Task: estimate the r²SCAN result for Cs2PoBrCl5 (space group I4mm, No. 107).
Answer: hole mass (harmonic mean over directions) 2.197 m_e, highest zone-centre vibration of the computed cell 275.6 cm⁻¹ and energy of mixing from Cs2PoBr6 and Cs2PoCl6 in the Fm-3m structure 2.598 meV/atom

Task: estimate the LDA result for RbLi2AsBr6 (space group R-3, No. 148).
Answer: hole mass (harmonic mean over directions) 1.832 m_e

Task: estimate the r²SCAN result for Ga$_2$Sr$_2$Si$_2$PN$_5$ (space group P1).
Answer: hole mass (harmonic mean over directions) 1.202 m_e

Task: estimate the PBEsol+U result for CuNa$_4$CsO$_2$Se (space group P4/mmm).
Answer: hole mass (harmonic mean over directions) 0.564 m_e

Task: estimate the PBEsol result for Li$_2$Be$_2$PBi (space group P4mm) (remark: doubtful: the gap is so narrow that the bands may be inverted).
Answer: hole mass (harmonic mean over directions) 0.228 m_e

Q: What does HSE06 give for Ga$_2$SiS (space group I$\bar{4}$2d) (remark: doubtful)?
A: The hole mass (harmonic mean over directions) is 0.699 m_e.

Task: estimate the r²SCAN result for K2Mg2PAs (space group P4mm) (remark: doubtful).
Answer: hole mass (harmonic mean over directions) 0.728 m_e

Task: estimate the r²SCAN result for ZnMgSeTe (space group Cc).
Answer: hole mass (harmonic mean over directions) 0.437 m_e, highest zone-centre vibration of the computed cell 287.9 cm⁻¹ and energy of mixing from Zn2SeTe and Mg2SeTe in the I-42d structure 11.84 meV/atom

Q: What does r2SCAN+rVV10+SOC give for CaTlInBr2Cl2 (space group Cm)?
A: The hole mass (harmonic mean over directions) is 1.414 m_e and the energy of mixing from CaTlInBr4 and CaTlInCl4 in the Cm structure is 3.417 meV/atom.

Q: What does LDA give for NaRb$_2$TeH (space group P4/mmm)?
A: The hole mass (harmonic mean over directions) is 0.552 m_e.

Task: estimate the r²SCAN result for In$_2$Zn$_2$CdO$_6$ (space group R3m).
Answer: hole mass (harmonic mean over directions) 1.366 m_e

Task: estimate the PBEsol result for LiSb3O4F2 (space group Amm2) (remark: doubtful).
Answer: hole mass (harmonic mean over directions) 2.301 m_e